Computed values

According to r2SCAN+D4, sodium zinc arsenate (NaZnAsO4) [I-4, tetragonal] has a static dielectric constant ε0 of 7.1.